Computed values

Crystal; Case; Functional; Remark; Result
amorphous In-Zn oxide (In:Zn = 1:5); "12 non-hydroxyl O atoms (those within 4 Å of the defect) at interstitial H (charge +1; as a hydroxyl; nearest metals Zn at 2.2 Å, Zn at 2.4 Å, Zn at 2.4 Å, Zn at 2.7 Å and In at 2.7 Å)"; r²SCAN; "not checked against measurements; a learned potential made the glass; includes a lasting rearrangement of the glass; without the cell's charged background, about 0.2 eV higher per unit of positive charge"; mean O 1s binding energy shift in the initial-state approximation, relative to the same atoms without the defect 0.26 eV
amorphous phase of In-Ga-Zn-O with 2:3:1 cation stoichiometry; "12 non-hydroxyl O atoms (those within 4 Å of the defect) at interstitial H (charge -1; as a hydroxyl; nearest metals Ga at 2.3 Å, Ga at 2.3 Å, Ga at 2.7 Å, In at 2.8 Å and In at 2.9 Å)"; r²SCAN; "not checked against measurements; a learned potential made the glass; metals trap two of the electrons, and in HSE06 such forms are almost never as stable as charge +1; without the cell's charged background, about 0.2 eV higher per unit of positive charge"; mean O 1s binding energy shift in the initial-state approximation, relative to the same atoms without the defect 0.00 eV
amorphous phase of In-Ga-Zn-O with 2:1:3 cation stoichiometry; "11 O atoms (those within 4 Å of the defect) at interstitial H (charge -1; as H on metal; nearest metals Zn at 1.7 Å, Zn at 1.7 Å, Zn at 2.5 Å, Zn at 2.7 Å and In at 3.0 Å)"; r²SCAN; "not checked against measurements; a learned potential made the glass; usually not the lowest form at this charge; includes a lasting rearrangement of the glass; without the cell's charged background, about 0.2 eV higher per unit of positive charge"; mean O 1s binding energy shift in the initial-state approximation, relative to the same atoms without the defect 0.16 eV
amorphous ternary oxide containing indium and gallium in a mole ratio of 3 to 1; "12 O atoms (those within 4 Å of the defect) at an O vacancy (charge 0; the missing O was bonded to 4 In; nearest metals In at 1.7 Å, In at 2.3 Å, In at 2.6 Å, In at 2.7 Å and Ga at 2.9 Å)"; r²SCAN; "not checked against measurements; a learned potential made the glass; it may ionize in a larger cell"; mean O 1s binding energy shift in the initial-state approximation, relative to the same atoms without the defect 0.00 eV
amorphous ternary oxide containing gallium and zinc in a mole ratio of 1 to 5; "10 non-hydroxyl O atoms (those within 4 Å of the defect) at interstitial H (charge -1; as a hydroxyl; nearest metals Zn at 2.3 Å, Zn at 2.4 Å, Zn at 2.5 Å, Ga at 2.5 Å and Zn at 2.7 Å)"; r²SCAN; "not checked against measurements; a learned potential made the glass; metals trap two of the electrons, and in HSE06 such forms are almost never as stable as charge +1; includes a lasting rearrangement of the glass; without the cell's charged background, about 0.2 eV higher per unit of positive charge"; mean O 1s binding energy shift in the initial-state approximation, relative to the same atoms without the defect -0.07 eV
amorphous Al2O3 on amorphous In3GaZn2O8; model's 8 O atoms bonded to two Al and one In in the amorphous Al2O3 in a stack; PBEsol on HSE06 geometries; "atoms' shifts narrowly missed their lab check; one small model of the interface"; "average initial-state O 1s core-level shift relative to the mean binding energy inside the amorphous Al2O3 0.02 eV; minimum initial-state O 1s core-level shift relative to the mean line inside the amorphous Al2O3 -0.39 eV; maximum O 1s binding-energy shift in the initial-state approximation, referenced to the mean in the amorphous Al2O3 interior 0.37 eV"
amorphous In-Ga-Zn oxide (In:Ga:Zn = 3:1:1); "11 non-hydroxyl O atoms (those within 4 Å of the defect) at interstitial H (charge -1; as a hydroxyl; nearest metals In at 2.6 Å, Zn at 2.8 Å, In at 2.8 Å, In at 2.9 Å and In at 3.0 Å)"; r²SCAN; "not checked against measurements; a learned potential made the glass; it may ionize in a larger cell; metals trap two of the electrons, and in HSE06 such forms are almost never as stable as charge +1; includes a lasting rearrangement of the glass; without the cell's charged background, about 0.2 eV higher per unit of positive charge"; mean O 1s binding energy shift in the initial-state approximation, relative to the same atoms without the defect -0.18 eV
amorphous phase of In-Ga-Zn-O with 1:4:1 cation stoichiometry; "13 O atoms (those within 4 Å of the defect) at an O vacancy (charge 0; the missing O was bonded to 1 In, 1 Ga and 1 Zn; nearest metals Ga at 1.5 Å, In at 1.8 Å, Zn at 2.5 Å, Ga at 3.3 Å and Ga at 3.5 Å)"; r²SCAN; "not checked against measurements; a learned potential made the glass"; mean O 1s binding energy shift in the initial-state approximation, relative to the same atoms without the defect -0.06 eV
amorphous ternary oxide containing indium and gallium in a mole ratio of 1 to 1; "16 non-hydroxyl O atoms (those within 4 Å of the defect) at two interstitial H from a split H2 (charge 0; as one H on metal and a hydroxyl; the metals nearest to either H are In at 1.8 Å, Ga at 2.3 Å, In at 2.7 Å, In at 2.7 Å and In at 2.8 Å)"; r²SCAN; "not checked against measurements; a learned potential made the glass"; mean O 1s binding energy shift in the initial-state approximation, relative to the same atoms without the defect -0.04 eV
amorphous ternary oxide containing indium and zinc in a mole ratio of 1 to 2; "11 O atoms (those within 4 Å of the defect) at interstitial H (charge -1; as H on metal; nearest metals In at 1.8 Å, Zn at 1.9 Å, Zn at 2.1 Å, In at 2.9 Å and In at 2.9 Å)"; r²SCAN; "not checked against measurements; a learned potential made the glass; usually not the lowest form at this charge; without the cell's charged background, about 0.2 eV higher per unit of positive charge"; mean O 1s binding energy shift in the initial-state approximation, relative to the same atoms without the defect -0.16 eV
amorphous phase of In-Ga-Zn-O with 5:1:3 cation stoichiometry; "13 O atoms (those within 4 Å of the defect) at an O vacancy (charge 0; the missing O was bonded to 2 In and 2 Zn; nearest metals Zn at 1.5 Å, In at 1.9 Å, In at 2.0 Å, Zn at 2.9 Å and Zn at 3.5 Å)"; r²SCAN; "not checked against measurements; a learned potential made the glass; the structure isn't a minimum in HSE06"; mean O 1s binding energy shift in the initial-state approximation, relative to the same atoms without the defect -0.02 eV
amorphous ternary oxide containing indium and gallium in a mole ratio of 1 to 5; "14 O atoms (those within 4 Å of the defect) at an O vacancy holding one H (charge +1; as H on metal; the missing O was bonded to 4 Ga; nearest metals Ga at 1.9 Å, Ga at 2.2 Å, Ga at 2.3 Å, Ga at 2.5 Å and Ga at 3.3 Å)"; r²SCAN; "not checked against measurements; a learned potential made the glass; without the cell's charged background, about 0.2 eV higher per unit of positive charge"; mean O 1s binding energy shift in the initial-state approximation, relative to the same atoms without the defect 0.14 eV
amorphous Ga-Zn oxide (Ga:Zn = 5:1); "12 O atoms (those within 4 Å of the defect) at an O vacancy (charge +2; the missing O was bonded to 2 Ga and 1 Zn; nearest metals Ga at 2.0 Å, Ga at 2.1 Å, Zn at 2.5 Å, Ga at 3.6 Å and Zn at 3.7 Å)"; r²SCAN; "not checked against measurements; a learned potential made the glass; without the cell's charged background, about 0.2 eV higher per unit of positive charge"; mean O 1s binding energy shift in the initial-state approximation, relative to the same atoms without the defect 0.37 eV
amorphous ternary oxide containing gallium and zinc in a mole ratio of 1 to 2; "13 non-hydroxyl O atoms (those within 4 Å of the defect) at interstitial H (charge -1; as a hydroxyl; nearest metals Zn at 2.4 Å, Zn at 2.4 Å, Zn at 2.4 Å, Zn at 2.7 Å and Ga at 2.9 Å)"; r²SCAN; "not checked against measurements; a learned potential made the glass; it may ionize in a larger cell; metals trap two of the electrons, and in HSE06 such forms are almost never as stable as charge +1; includes a lasting rearrangement of the glass; without the cell's charged background, about 0.2 eV higher per unit of positive charge"; mean O 1s binding energy shift in the initial-state approximation, relative to the same atoms without the defect -0.01 eV
amorphous ternary oxide containing gallium and zinc in a mole ratio of 1 to 1; "13 non-hydroxyl O atoms (those within 4 Å of the defect) at interstitial H (charge +1; as a hydroxyl; nearest metals Zn at 2.4 Å, Ga at 2.4 Å, Zn at 2.4 Å, Ga at 2.6 Å and Zn at 3.0 Å)"; r²SCAN; "not checked against measurements; a learned potential made the glass; without the cell's charged background, about 0.2 eV higher per unit of positive charge"; mean O 1s binding energy shift in the initial-state approximation, relative to the same atoms without the defect 0.17 eV
amorphous InGaZnO4 of low density (4.75 g/cm³); "9 non-hydroxyl O atoms (those within 4 Å of the defect) at interstitial H (charge -1; as a hydroxyl; nearest metals In at 2.5 Å, Zn at 2.7 Å, Zn at 2.7 Å, In at 3.6 Å and Ga at 3.6 Å)"; r²SCAN; "not checked against measurements; a learned potential made the glass; metals trap two of the electrons, and in HSE06 such forms are almost never as stable as charge +1; without the cell's charged background, about 0.2 eV higher per unit of positive charge"; mean O 1s binding energy shift in the initial-state approximation, relative to the same atoms without the defect -0.11 eV